Calculations on MnRh2Si (Fm-3m, cubic) with r2SCAN meta-GGA yield a formation energy per atom of -0.75 eV per atom. Calculations on GaAsSSe3 (P1) with AM05 yield a formation energy per atom of -0.20 eV per atom. With rSCAN, we obtain for GaAl3PBi3 (Cm, monoclinic) (remark: doubtful: it includes the strain energy of another functional's geometry) a formation energy per atom of -0.13 eV per atom. With HSE06 hybrid DFT, we obtain for D019 Zr3Al a formation energy per atom of -0.30 eV per atom. With HSE06 hybrid DFT, we obtain for Ta2Co3Ru3 (Fmmm, orthorhombic) a formation energy per atom of 0.02 eV per atom. With DFT (PBEsol), we obtain for Hf2NbC2 (R-3m, rhombohedral) a formation energy per atom of -0.75 eV per atom. Calculations on MgCu4Tl (F-43m, cubic) with PET-OMat-S (machine-learned potential) yield a formation energy per atom of 0.00 eV per atom. With r²SCAN+rVV10, we obtain for La4Ti2MgZnN2 (I4/mmm) a formation energy per atom of -0.77 eV per atom.